Formula, Space group, Method, Remark, Enthalpy of mixing ΔH_mix from the Im-3 end members CaCu₃Ge₄O₁₂ and CaCu₃Si₄O₁₂ [meV/atom]
monoclinic CaCu₃Si₂Ge₂O₁₂, No. 12, DFT-LDA, doubtful: it includes the strain energy of another functional's geometry, 9.726